Calculated properties

Within HSE06 + one-dimensional multiphonon theory, a sulfur-on-silicon substitution in 4H-carborundum (on the quasi-cubic site of Si, net spin 1 μB at charge +1 and 0 μB at charge 0) (remark: the same atoms are lower as another defect; other routes probably dominate; such values missed their lab check badly, and real capture can be far faster) is found to have a direct multiphonon hole capture cross-section at 450 K, charge state 0 of 5.2e-24 cm², a direct multiphonon hole capture coefficient at 300 K for the defect in charge state 0 of 1.2e-17 cm³/s and an activation energy of the hole capture cross section near 300 K for charge state 0 of 0.06 eV.